Relaxed structures from a DFT study of interstitial N at the Si core of the basal 90° Shockley partial in SiC (P63mc)

They can include metastable forms and reference structures, such as a clean host or a free molecule. Learned potentials proposed many of the starting structures, and made any amorphous part.

The defect in the dipole's cell (C448NSi448, charge +1), relaxed in r2SCAN:
897
Lattice="19.5527 -20.1928 -1.5565 17.7566 20.1928 1.5522 0 0 12.3107" pbc="T T T"
Si 8.976 -2.385 -0.186
C 8.891 -5.502 -0.064
C 17.578 -17.967 -0.009
Si 19.371 -17.343 -0.006
C 19.452 -15.45 -0.009
Si 15.937 -14.796 -0.009
Si 21.242 -14.825 -0.01
C 15.967 -12.907 -0.01
C 21.282 -12.922 -0.012
Si 14.204 -12.275 -0.012
Si 19.511 -12.289 -0.011
Si 24.852 -12.313 -0.019
C 14.203 -10.403 -0.014
C 19.52 -10.397 -0.011
C 24.865 -10.401 -0.013
Si 12.429 -9.789 -0.017
Si 17.742 -9.767 -0.012
Si 23.083 -9.76 -0.011
Si 28.434 -9.768 -0.013
C 12.412 -7.916 -0.021
C 17.721 -7.874 -0.012
C 23.075 -7.848 -0.009
C 28.444 -7.839 -0.005
Si 8.884 -7.349 -0.037
Si 14.172 -7.283 -0.014
Si 19.49 -7.243 -0.01
Si 24.857 -7.208 -0.007
Si 30.239 -7.22 -0.009
C 14.132 -5.406 -0.01
C 19.439 -5.352 -0.009
C 24.829 -5.296 -0.002
C 30.27 -5.307 -0.006
Si 10.646 -4.886 -0.02
Si 5.41 -4.81 -0.022
Si 15.876 -4.749 -0.008
Si 21.203 -4.709 -0.011
Si 32.091 -4.705 -0.002
Si 26.62 -4.646 0.042
C 10.655 -3.055 -0.01
C 5.492 -2.925 -0.018
C 15.776 -2.858 -0.002
C 21.091 -2.811 -0.016
C 32.178 -2.8 -0.003
Si 13.99 -2.255 0.001
Si 3.792 -2.237 0.012
Si 19.268 -2.2 -0.01
Si 24.664 -2.13 0.01
Si 30.398 -2.139 0.001
C 13.787 -0.367 0.025
C 19.063 -0.314 -0.01
C 36.011 -0.306 0
C 30.706 -0.246 -0.009
C 26.568 -2.723 0.108
C 4.056 -0.345 0.073
Si 5.934 0.243 0.124
Si 11.992 0.228 0.07
Si 27.143 0.558 0.516
Si 9.407 0.204 1.201
C 8.074 -3.026 1.362
Si 25.06 0.551 1.442
C 8.968 2.095 1.413
C 20.231 -17.981 1.537
C 22.118 -15.467 1.531
C 16.804 -15.434 1.529
Si 23.919 -14.853 1.523
Si 18.584 -14.809 1.529
C 13.323 -12.883 1.527
C 18.621 -12.913 1.528
C 23.952 -12.941 1.523
Si 16.856 -12.282 1.527
Si 22.177 -12.297 1.527
C 11.548 -10.408 1.523
C 16.859 -10.399 1.526
C 22.19 -10.396 1.528
C 27.54 -10.413 1.525
Si 9.773 -9.801 1.519
Si 15.084 -9.776 1.525
Si 20.408 -9.764 1.528
Si 25.76 -9.76 1.527
C 9.765 -7.939 1.508
C 15.064 -7.894 1.524
C 20.392 -7.863 1.529
C 25.763 -7.837 1.531
Si 11.531 -7.323 1.524
Si 16.825 -7.257 1.528
Si 22.167 -7.229 1.529
Si 27.552 -7.201 1.539
C 6.258 -5.453 1.515
C 11.511 -5.463 1.528
C 16.775 -5.372 1.53
C 22.121 -5.331 1.53
Si 8.031 -4.874 1.456
Si 13.244 -4.787 1.528
Si 18.528 -4.727 1.53
Si 23.893 -4.681 1.532
Si 29.391 -4.672 1.543
C 2.89 -2.87 1.543
C 13.17 -2.897 1.54
C 18.416 -2.833 1.531
C 23.781 -2.78 1.528
Si 6.374 -2.357 1.526
Si 11.398 -2.311 1.525
Si 16.612 -2.217 1.539
Si 21.943 -2.177 1.526
Si 33.13 -2.183 1.541
C 21.713 -0.291 1.509
C 33.381 -0.288 1.525
Si 19.901 0.33 1.527
Si 35.175 0.333 1.537
C 14.383 2.177 1.548
C 19.725 2.221 1.534
C 24.893 2.403 1.546
Si 5.182 2.796 1.546
Si 10.753 2.756 1.515
Si 16.152 2.821 1.542
Si 21.463 2.868 1.531
Si 31.859 2.892 1.549
C 5.247 4.696 1.536
C 10.688 4.658 1.531
C 16.067 4.711 1.539
C 21.393 4.752 1.536
C 31.917 4.776 1.545
Si 7.056 5.306 1.509
Si 12.469 5.313 1.539
Si 17.835 5.356 1.538
Si 23.139 5.415 1.542
Si 28.422 5.462 1.545
C 7.076 7.228 1.528
C 12.444 7.224 1.541
C 17.797 7.251 1.54
C 23.115 7.29 1.54
C 28.423 7.324 1.539
Si 10.654 7.85 1.539
Si 16.011 7.869 1.542
Si 21.337 7.893 1.539
Si 26.649 7.923 1.541
C 10.659 9.768 1.544
C 16.007 9.763 1.544
C 21.327 9.769 1.54
C 26.643 9.781 1.534
Si 14.229 10.398 1.545
Si 19.556 10.398 1.542
Si 24.866 10.389 1.536
C 19.572 12.288 1.545
C 24.866 12.255 1.533
Si 16.042 12.927 1.549
Si 21.347 12.902 1.542
C 21.39 14.782 1.544
C 27.562 -5.282 1.555
C 29.463 -2.772 1.552
Si 27.67 -2.113 1.619
C 11.158 -0.422 1.591
C 1.346 -0.317 1.555
C 16.397 -0.332 1.554
Si 3.154 0.302 1.57
Si 14.572 0.284 1.581
Si 29.954 0.386 1.554
C 3.352 2.194 1.553
C 30.082 2.282 1.562
Si 26.645 3.009 1.595
C 26.658 4.856 1.564
C 14.252 12.306 1.55
C 16.098 14.822 1.553
Si 17.894 15.449 1.552
C 18.007 17.345 1.559
Si 16.26 17.991 1.558
C 6.746 -0.522 1.759
C 28.189 -0.256 1.769
C 8.279 -0.526 2.472
Si 8.81 -2.356 2.905
Si 8.883 -7.336 3.043
C 8.88 -5.477 3.019
Si 10.62 -4.83 3.048
Si 24.677 -2.124 3.042
C 30.829 -0.252 3.046
C 24.375 -0.241 2.998
Si 22.537 0.362 3.044
Si 7.942 2.718 2.972
C 7.953 4.64 3.027
C 17.574 -17.966 3.071
Si 19.368 -17.341 3.073
C 19.45 -15.449 3.069
Si 15.949 -14.781 3.068
Si 21.24 -14.823 3.068
C 15.975 -12.898 3.067
C 21.28 -12.921 3.066
Si 14.208 -12.275 3.067
Si 19.51 -12.289 3.067
Si 24.854 -12.315 3.059
C 14.206 -10.404 3.065
C 19.519 -10.397 3.067
C 24.866 -10.402 3.065
Si 12.432 -9.792 3.062
Si 17.741 -9.768 3.067
Si 23.084 -9.76 3.067
Si 28.434 -9.767 3.067
C 12.419 -7.926 3.057
C 17.72 -7.875 3.067
C 23.077 -7.847 3.068
C 28.444 -7.838 3.079
Si 14.174 -7.283 3.062
Si 19.489 -7.243 3.068
Si 24.858 -7.205 3.069
Si 30.238 -7.215 3.082
C 14.135 -5.407 3.063
C 19.437 -5.352 3.069
C 24.832 -5.291 3.069
C 30.266 -5.295 3.095
Si 5.41 -4.816 3.065
Si 15.876 -4.747 3.069
Si 21.201 -4.709 3.068
Si 32.093 -4.704 3.082
Si 26.622 -4.632 3.078
C 5.497 -2.939 3.073
C 10.577 -2.936 3.055
C 15.774 -2.854 3.076
C 21.085 -2.814 3.065
C 32.188 -2.807 3.09
C 26.571 -2.696 3.079
Si 3.787 -2.247 3.083
Si 13.982 -2.248 3.084
Si 19.266 -2.199 3.07
Si 30.421 -2.118 3.087
C 13.703 -0.366 3.138
C 3.973 -0.349 3.113
C 19.057 -0.314 3.064
C 36.01 -0.304 3.086
Si 5.767 0.24 3.148
Si 0.51 0.32 3.1
Si 17.251 0.311 3.08
Si 32.575 0.358 3.069
C 6.068 2.131 3.069
C 11.663 2.119 3.086
C 17.07 2.204 3.078
C 22.343 2.249 3.074
C 32.71 2.252 3.082
C 27.523 2.379 3.131
Si 2.488 2.83 3.095
Si 13.453 2.781 3.088
Si 18.821 2.844 3.072
Si 24.05 2.946 3.091
Si 34.487 2.87 3.081
Si 29.276 3.003 3.09
C 13.377 4.679 3.079
C 18.739 4.731 3.075
C 24.021 4.813 3.091
C 29.296 4.852 3.08
Si 9.758 5.276 3.065
Si 15.156 5.334 3.08
Si 20.494 5.378 3.075
Si 31.068 5.438 3.082
Si 25.772 5.462 3.093
C 9.758 7.205 3.076
C 15.122 7.237 3.081
C 20.461 7.265 3.077
C 25.765 7.322 3.082
Si 7.977 7.859 3.071
Si 13.333 7.857 3.082
Si 18.68 7.88 3.078
Si 23.988 7.915 3.079
Si 29.309 7.923 3.079
C 13.333 9.763 3.085
C 18.671 9.766 3.081
C 23.981 9.777 3.076
Si 11.554 10.412 3.085
Si 16.898 10.398 3.083
Si 22.209 10.396 3.078
C 11.572 12.335 3.092
C 16.919 12.296 3.087
C 22.217 12.274 3.079
Si 13.37 12.943 3.09
Si 18.7 12.919 3.085
Si 23.99 12.873 3.072
C 13.417 14.844 3.095
C 18.755 14.808 3.089
Si 20.541 15.429 3.086
Si 15.228 15.462 3.093
C 15.336 17.36 3.097
Si 18.914 17.979 3.098
Si 11.822 0.219 3.186
Si 27.884 0.569 3.446
Si 8.341 0.213 4.294
C 8.059 -3.005 4.495
Si 29.977 0.541 4.492
C 8.796 2.081 4.503
C 20.228 -17.979 4.612
Si 22.037 -17.36 4.614
C 22.116 -15.465 4.606
C 16.801 -15.436 4.608
Si 23.918 -14.851 4.598
Si 18.582 -14.81 4.609
C 13.32 -12.889 4.605
C 18.62 -12.914 4.607
C 23.952 -12.94 4.598
Si 16.855 -12.281 4.607
Si 22.177 -12.297 4.604
C 11.549 -10.408 4.601
C 16.859 -10.399 4.607
C 22.19 -10.396 4.605
C 27.538 -10.413 4.602
Si 9.773 -9.803 4.595
Si 15.084 -9.775 4.604
Si 20.409 -9.762 4.606
Si 25.76 -9.758 4.604
C 9.766 -7.942 4.582
C 15.063 -7.892 4.603
C 20.394 -7.861 4.607
C 25.761 -7.832 4.609
Si 11.529 -7.321 4.588
Si 16.825 -7.257 4.606
Si 22.17 -7.225 4.607
Si 27.546 -7.187 4.615
C 6.258 -5.459 4.597
C 11.509 -5.457 4.581
C 16.774 -5.371 4.608
C 22.127 -5.325 4.608
C 27.536 -5.248 4.628
Si 8.022 -4.865 4.555
Si 13.25 -4.798 4.602
Si 18.528 -4.727 4.608
Si 23.903 -4.673 4.607
Si 29.341 -4.612 4.617
C 2.893 -2.864 4.624
C 13.185 -2.918 4.612
C 18.417 -2.833 4.61
C 23.81 -2.766 4.598
C 29.337 -2.629 4.617
Si 11.417 -2.364 4.625
Si 6.378 -2.298 4.609
Si 16.614 -2.217 4.615
Si 21.948 -2.173 4.6
Si 33.135 -2.179 4.619
C 1.36 -0.317 4.648
C 16.412 -0.331 4.62
C 21.691 -0.292 4.578
C 33.371 -0.286 4.62
Si 14.598 0.286 4.638
Si 19.889 0.329 4.599
Si 35.168 0.336 4.626
Si 25.089 0.396 4.574
C 3.366 2.188 4.638
C 14.399 2.179 4.621
C 19.714 2.221 4.611
C 24.945 2.295 4.615
C 30.14 2.393 4.621
Si 10.683 2.683 4.598
Si 5.202 2.781 4.63
Si 16.16 2.824 4.618
Si 21.449 2.871 4.608
Si 31.893 2.938 4.62
Si 26.652 2.997 4.64
C 10.655 4.618 4.61
C 5.254 4.686 4.617
C 16.071 4.713 4.617
C 21.387 4.755 4.613
C 26.652 4.85 4.631
C 31.938 4.808 4.619
Si 7.063 5.292 4.589
Si 12.452 5.293 4.616
Si 17.837 5.357 4.616
Si 23.128 5.43 4.616
Si 28.42 5.457 4.623
C 7.079 7.22 4.606
C 12.436 7.213 4.618
C 17.799 7.252 4.618
C 23.11 7.3 4.617
C 28.422 7.321 4.619
Si 10.652 7.85 4.616
Si 16.013 7.869 4.619
Si 21.334 7.897 4.617
Si 26.648 7.927 4.617
C 10.658 9.768 4.622
C 16.007 9.764 4.622
C 21.325 9.772 4.617
C 26.643 9.783 4.611
Si 14.23 10.401 4.623
Si 19.555 10.399 4.62
Si 24.867 10.393 4.613
C 14.253 12.308 4.628
C 19.571 12.288 4.623
C 24.867 12.26 4.61
Si 16.042 12.928 4.627
Si 21.346 12.901 4.62
C 16.099 14.822 4.631
C 21.389 14.781 4.622
Si 17.895 15.45 4.63
C 18.008 17.348 4.637
Si 16.26 17.992 4.637
Si 27.378 -2.071 4.664
C 6.595 -0.402 4.689
C 26.854 -0.235 4.74
Si 3.181 0.298 4.671
C 11.027 -0.534 4.835
C 9.486 -0.554 5.512
Si 8.976 -2.385 5.97
C 17.572 -17.967 6.148
C 19.451 -15.451 6.148
Si 15.936 -14.796 6.146
Si 21.241 -14.825 6.146
C 15.966 -12.907 6.145
C 21.281 -12.922 6.144
Si 14.203 -12.277 6.143
Si 19.51 -12.289 6.145
Si 24.852 -12.313 6.137
C 14.203 -10.404 6.143
C 19.52 -10.397 6.145
C 24.865 -10.4 6.143
Si 12.429 -9.789 6.139
Si 17.742 -9.767 6.145
Si 23.083 -9.758 6.144
Si 28.433 -9.766 6.142
C 12.412 -7.916 6.135
C 17.722 -7.874 6.145
C 23.077 -7.846 6.146
C 28.443 -7.834 6.15
Si 8.884 -7.349 6.118
Si 14.172 -7.282 6.142
Si 19.491 -7.242 6.146
Si 24.858 -7.203 6.148
Si 30.236 -7.211 6.144
C 8.891 -5.502 6.091
C 14.132 -5.406 6.145
C 19.439 -5.351 6.147
C 30.262 -5.288 6.143
Si 10.646 -4.886 6.135
Si 5.41 -4.81 6.134
Si 15.876 -4.749 6.147
Si 21.203 -4.707 6.146
C 10.655 -3.055 6.145
C 5.492 -2.925 6.137
C 21.091 -2.809 6.144
C 32.165 -2.788 6.147
Si 19.268 -2.198 6.149
Si 30.383 -2.113 6.137
C 24.237 -0.257 6.096
C 30.665 -0.221 6.091
Si 22.485 0.356 6.124
Si 32.511 0.37 6.133
C 11.69 2.12 6.141
C 22.335 2.25 6.141
Si 7.953 2.722 6.091
Si 24.043 2.951 6.131
C 7.957 4.644 6.126
C 24.019 4.816 6.144
Si 9.759 5.28 6.145
Si 7.977 7.859 6.148
Si 19.368 -17.343 6.151
C 24.83 -5.287 6.153
Si 32.085 -4.695 6.15
Si 26.618 -4.628 6.184
C 15.777 -2.857 6.154
C 26.56 -2.689 6.237
Si 13.991 -2.254 6.157
Si 3.792 -2.237 6.168
Si 24.642 -2.118 6.164
C 13.788 -0.367 6.181
C 4.056 -0.345 6.23
C 19.061 -0.312 6.152
C 36.007 -0.305 6.163
Si 11.993 0.228 6.225
Si 0.499 0.322 6.175
Si 17.243 0.311 6.165
C 6.099 2.14 6.185
C 17.067 2.203 6.16
C 32.697 2.255 6.159
C 27.497 2.383 6.185
Si 13.465 2.793 6.152
Si 18.82 2.843 6.155
Si 34.482 2.868 6.162
Si 29.262 2.96 6.16
C 13.382 4.686 6.155
C 18.738 4.73 6.156
C 29.287 4.825 6.163
Si 15.159 5.337 6.155
Si 20.495 5.378 6.154
Si 31.061 5.428 6.157
Si 25.767 5.471 6.156
C 9.758 7.208 6.153
C 15.123 7.239 6.157
C 20.461 7.265 6.156
C 25.763 7.328 6.156
Si 13.334 7.856 6.156
Si 18.68 7.88 6.157
Si 23.987 7.917 6.155
Si 29.309 7.925 6.156
C 13.334 9.762 6.16
C 18.671 9.766 6.159
C 23.981 9.779 6.153
Si 11.556 10.409 6.162
Si 16.898 10.398 6.161
Si 22.208 10.397 6.156
C 11.576 12.328 6.169
C 16.919 12.297 6.165
C 22.216 12.274 6.157
Si 13.372 12.943 6.169
Si 18.7 12.919 6.163
Si 23.991 12.87 6.151
C 13.421 14.844 6.175
C 18.755 14.809 6.167
Si 20.541 15.431 6.165
Si 15.229 15.462 6.171
C 15.339 17.361 6.176
Si 18.916 17.98 6.18
Si 5.934 0.243 6.28
Si 27.15 0.57 6.393
Si 9.408 0.204 7.357
C 8.074 -3.026 7.517
Si 25.073 0.563 7.539
Si 8.031 -4.875 7.611
C 8.968 2.095 7.568
C 20.229 -17.981 7.692
C 22.117 -15.467 7.686
C 16.798 -15.436 7.685
Si 23.919 -14.853 7.678
Si 18.581 -14.81 7.685
C 13.319 -12.892 7.683
C 18.619 -12.914 7.683
C 23.952 -12.94 7.678
Si 16.853 -12.284 7.683
Si 22.177 -12.297 7.682
C 11.548 -10.41 7.679
C 16.858 -10.401 7.682
C 22.191 -10.395 7.683
C 27.539 -10.411 7.68
Si 9.772 -9.803 7.675
Si 15.084 -9.778 7.681
Si 20.408 -9.763 7.684
Si 25.761 -9.758 7.682
C 9.765 -7.941 7.664
C 15.064 -7.895 7.68
C 20.393 -7.862 7.685
C 25.763 -7.833 7.686
Si 11.53 -7.323 7.679
Si 16.825 -7.257 7.683
Si 22.169 -7.227 7.685
Si 27.55 -7.194 7.693
C 6.258 -5.454 7.671
C 11.511 -5.463 7.683
C 16.775 -5.372 7.686
C 22.124 -5.329 7.687
C 27.559 -5.266 7.704
Si 13.244 -4.787 7.683
Si 18.528 -4.727 7.686
Si 23.896 -4.676 7.69
Si 29.387 -4.662 7.698
C 2.89 -2.87 7.699
C 13.17 -2.896 7.695
C 18.416 -2.833 7.688
C 23.787 -2.774 7.694
C 29.452 -2.754 7.702
Si 6.375 -2.357 7.682
Si 11.398 -2.311 7.68
Si 16.612 -2.217 7.695
Si 21.943 -2.174 7.688
Si 33.114 -2.179 7.693
Si 27.657 -2.116 7.729
C 11.158 -0.422 7.747
C 1.345 -0.317 7.712
C 16.396 -0.332 7.712
C 21.707 -0.289 7.686
C 33.342 -0.283 7.678
C 28.159 -0.247 7.683
Si 3.154 0.302 7.726
Si 14.572 0.284 7.737
Si 19.897 0.331 7.694
Si 35.156 0.334 7.693
Si 29.95 0.402 7.673
C 3.352 2.194 7.709
C 14.383 2.177 7.704
C 19.724 2.222 7.693
C 30.073 2.287 7.701
C 24.889 2.408 7.681
Si 5.182 2.796 7.701
Si 10.753 2.756 7.67
Si 16.152 2.821 7.699
Si 21.462 2.872 7.686
Si 31.857 2.896 7.698
Si 26.617 3.056 7.683
C 5.247 4.696 7.692
C 10.688 4.658 7.686
C 16.067 4.712 7.696
C 21.393 4.754 7.693
C 31.914 4.777 7.698
C 26.65 4.885 7.7
Si 7.056 5.306 7.665
Si 12.469 5.314 7.694
Si 17.835 5.356 7.694
Si 23.139 5.417 7.695
Si 28.421 5.465 7.695
C 7.076 7.228 7.683
C 12.443 7.224 7.696
C 17.797 7.251 7.696
C 23.116 7.291 7.695
C 28.424 7.324 7.696
Si 10.654 7.85 7.694
Si 16.011 7.869 7.697
Si 21.337 7.894 7.695
Si 26.648 7.924 7.697
C 10.658 9.769 7.699
C 16.007 9.764 7.7
C 21.327 9.769 7.695
C 26.643 9.781 7.689
Si 14.229 10.399 7.701
Si 19.556 10.399 7.698
Si 24.866 10.39 7.692
C 14.253 12.307 7.706
C 19.572 12.288 7.701
C 24.866 12.255 7.689
Si 16.042 12.928 7.705
Si 21.347 12.902 7.697
C 16.097 14.823 7.71
C 21.391 14.783 7.699
Si 17.894 15.449 7.708
C 18.005 17.346 7.715
Si 16.258 17.992 7.715
C 6.747 -0.522 7.915
C 8.279 -0.526 8.627
Si 8.81 -2.356 9.06
Si 27.594 0.636 9.138
Si 7.942 2.718 9.127
C 17.569 -17.967 9.225
Si 19.365 -17.343 9.228
C 19.448 -15.45 9.224
Si 15.942 -14.789 9.224
Si 21.239 -14.824 9.223
C 15.97 -12.904 9.223
C 21.28 -12.922 9.221
Si 14.204 -12.28 9.223
Si 19.509 -12.289 9.222
Si 24.854 -12.315 9.214
C 14.205 -10.408 9.22
C 19.519 -10.397 9.222
C 24.867 -10.401 9.22
Si 12.432 -9.794 9.217
Si 17.741 -9.768 9.222
Si 23.085 -9.758 9.222
Si 28.433 -9.766 9.221
C 12.419 -7.927 9.213
C 17.721 -7.875 9.222
C 23.079 -7.844 9.223
C 28.443 -7.835 9.231
Si 8.883 -7.337 9.199
Si 14.174 -7.284 9.217
Si 19.49 -7.243 9.223
Si 24.862 -7.203 9.225
Si 30.238 -7.215 9.234
C 8.88 -5.478 9.174
C 14.135 -5.407 9.218
C 19.438 -5.352 9.225
C 24.84 -5.285 9.226
C 30.266 -5.298 9.246
Si 5.411 -4.816 9.22
Si 10.62 -4.83 9.203
Si 15.875 -4.747 9.224
Si 21.202 -4.71 9.225
Si 32.088 -4.701 9.237
Si 26.632 -4.627 9.236
C 5.498 -2.939 9.229
C 10.577 -2.936 9.21
C 15.773 -2.854 9.231
C 21.086 -2.815 9.224
C 32.172 -2.799 9.244
C 26.597 -2.666 9.241
Si 3.787 -2.247 9.238
Si 13.981 -2.248 9.239
Si 19.266 -2.2 9.228
Si 24.698 -2.121 9.203
C 19.055 -0.315 9.226
C 36 -0.304 9.238
C 24.454 -0.225 9.16
C 30.748 -0.232 9.223
Si 17.25 0.311 9.239
Si 22.562 0.371 9.203
Si 32.54 0.362 9.226
C 6.068 2.131 9.224
C 11.663 2.119 9.241
C 17.071 2.204 9.235
C 22.354 2.253 9.228
C 32.695 2.252 9.237
C 27.458 2.424 9.223
Si 13.453 2.781 9.244
Si 18.823 2.845 9.23
Si 34.479 2.868 9.237
Si 24.058 2.952 9.238
Si 29.273 2.973 9.238
C 7.953 4.641 9.182
C 13.377 4.68 9.235
C 18.74 4.731 9.232
C 24.026 4.814 9.245
C 29.283 4.827 9.236
Si 9.758 5.277 9.22
Si 15.155 5.334 9.236
Si 20.496 5.378 9.232
Si 31.062 5.427 9.237
C 9.757 7.206 9.231
C 15.121 7.237 9.236
C 20.462 7.265 9.233
C 25.767 7.319 9.241
Si 7.977 7.859 9.226
Si 13.332 7.858 9.237
Si 18.68 7.88 9.234
Si 23.99 7.913 9.235
Si 29.308 7.922 9.235
C 13.332 9.765 9.24
C 18.671 9.766 9.236
C 23.982 9.776 9.231
Si 11.554 10.414 9.239
Si 16.898 10.399 9.239
Si 22.209 10.395 9.234
C 11.57 12.339 9.244
C 16.92 12.297 9.242
C 22.217 12.274 9.235
Si 13.368 12.947 9.244
Si 18.7 12.919 9.241
Si 23.991 12.872 9.228
C 13.413 14.85 9.248
C 18.755 14.808 9.245
Si 20.541 15.429 9.241
Si 15.224 15.465 9.248
Si 30.396 -2.121 9.256
C 13.702 -0.367 9.294
C 3.974 -0.349 9.268
Si 5.767 0.24 9.303
Si 11.822 0.219 9.342
Si 0.505 0.32 9.253
Si 2.487 2.83 9.251
Si 25.775 5.459 9.251
C 15.325 17.365 9.251
Si 18.913 17.979 9.254
Si 8.341 0.213 10.449
N 28.38 0.105 10.493
C 9.767 -7.942 10.737
Si 11.529 -7.321 10.743
C 11.509 -5.457 10.736
Si 8.022 -4.866 10.71
C 8.059 -3.006 10.651
C 21.715 -0.293 10.731
Si 25.176 0.45 10.736
C 8.796 2.081 10.658
Si 7.063 5.292 10.744
C 20.228 -17.979 10.765
Si 22.037 -17.36 10.768
C 22.117 -15.465 10.76
C 16.799 -15.438 10.763
Si 23.918 -14.851 10.753
Si 18.581 -14.811 10.764
C 13.319 -12.894 10.762
C 18.62 -12.915 10.762
C 23.952 -12.94 10.753
Si 16.854 -12.284 10.762
Si 22.177 -12.297 10.758
C 11.549 -10.41 10.756
C 16.858 -10.4 10.761
C 22.19 -10.396 10.76
C 27.539 -10.413 10.757
Si 9.773 -9.804 10.75
Si 15.084 -9.776 10.759
Si 20.409 -9.763 10.761
Si 25.76 -9.759 10.759
C 15.063 -7.892 10.758
C 20.394 -7.861 10.762
C 25.762 -7.834 10.764
Si 16.824 -7.257 10.76
Si 22.171 -7.225 10.762
Si 27.546 -7.19 10.771
C 6.258 -5.46 10.752
C 16.774 -5.372 10.763
C 22.13 -5.325 10.763
C 27.54 -5.253 10.787
Si 13.25 -4.798 10.757
Si 18.527 -4.728 10.764
Si 23.908 -4.673 10.763
Si 29.355 -4.633 10.782
C 2.892 -2.865 10.778
C 13.184 -2.918 10.767
C 18.414 -2.835 10.765
C 23.822 -2.764 10.753
C 29.352 -2.68 10.796
Si 11.417 -2.364 10.78
Si 6.378 -2.298 10.764
Si 16.613 -2.218 10.77
Si 21.957 -2.176 10.755
Si 33.13 -2.182 10.774
C 6.596 -0.402 10.844
C 1.36 -0.318 10.8
C 16.409 -0.332 10.776
C 33.356 -0.286 10.771
Si 3.181 0.298 10.825
Si 14.597 0.286 10.794
Si 19.899 0.33 10.754
Si 35.16 0.334 10.777
Si 30.011 0.488 10.77
C 3.366 2.188 10.792
C 14.399 2.179 10.777
C 19.722 2.221 10.767
C 24.949 2.313 10.774
C 30.106 2.343 10.783
Si 10.683 2.683 10.754
Si 5.202 2.781 10.784
Si 16.16 2.824 10.773
Si 21.459 2.871 10.766
Si 31.874 2.923 10.778
Si 26.657 2.981 10.825
C 10.654 4.618 10.765
C 5.255 4.686 10.772
C 16.071 4.713 10.772
C 21.392 4.754 10.77
C 26.662 4.834 10.792
C 31.925 4.794 10.776
Si 12.451 5.293 10.771
Si 17.837 5.358 10.771
Si 23.134 5.428 10.774
Si 28.423 5.447 10.786
C 7.079 7.22 10.761
C 12.435 7.213 10.773
C 17.798 7.252 10.773
C 23.112 7.298 10.773
C 28.424 7.313 10.775
Si 10.652 7.851 10.771
Si 16.012 7.87 10.774
Si 21.335 7.896 10.773
Si 26.65 7.921 10.776
C 10.658 9.769 10.776
C 16.007 9.764 10.777
C 21.326 9.771 10.773
C 26.644 9.778 10.767
Si 14.23 10.401 10.778
Si 19.555 10.399 10.775
Si 24.868 10.39 10.769
C 14.252 12.309 10.781
C 19.571 12.288 10.778
C 24.868 12.258 10.765
Si 16.042 12.928 10.781
Si 21.346 12.901 10.775
C 16.097 14.824 10.784
C 21.39 14.781 10.778
Si 17.894 15.45 10.784
C 18.004 17.349 10.791
Si 16.255 17.992 10.791
Si 27.428 -2.137 10.864
C 11.027 -0.534 10.99
C 27.076 -0.277 11.114
C 9.485 -0.554 11.668
C 24.313 -0.253 12.235
Si 7.953 2.722 12.246
Si 0.501 0.322 12.326
Si 17.243 0.311 12.317
Si 22.524 0.355 12.266
Si 32.532 0.36 12.312
C 6.099 2.14 12.34
C 11.69 2.12 12.296
C 17.069 2.203 12.314
C 22.349 2.247 12.297
C 32.693 2.249 12.316
Si 13.465 2.793 12.307
Si 18.823 2.842 12.309
Si 29.255 2.939 12.341
Si 34.48 2.866 12.318
Si 24.054 2.952 12.306
C 7.957 4.644 12.281
C 13.382 4.686 12.31
C 18.739 4.729 12.31
C 24.024 4.814 12.305
C 29.286 4.811 12.323
Si 9.759 5.28 12.3
Si 15.158 5.337 12.31
Si 20.496 5.377 12.309
Si 31.058 5.421 12.318
Si 25.777 5.452 12.326
C 9.758 7.208 12.308
C 15.123 7.239 12.312
C 20.461 7.264 12.311
C 25.768 7.314 12.314
Si 7.977 7.859 12.303
Si 13.334 7.856 12.311
Si 18.68 7.88 12.312
Si 23.99 7.911 12.312
Si 29.309 7.922 12.313
C 13.334 9.762 12.315
C 18.671 9.766 12.314
C 23.983 9.775 12.309
Si 11.556 10.408 12.316
Si 16.897 10.398 12.316
Si 22.21 10.395 12.311
C 11.576 12.326 12.322
C 16.919 12.297 12.319
C 22.217 12.273 12.312
Si 13.371 12.942 12.322
Si 18.7 12.919 12.318
Si 23.991 12.869 12.307
C 13.42 14.843 12.327
C 18.755 14.809 12.321
Si 20.541 15.431 12.32
Si 15.228 15.462 12.326
C 15.336 17.362 12.33
Si 18.915 17.979 12.333
C 27.497 2.346 12.379
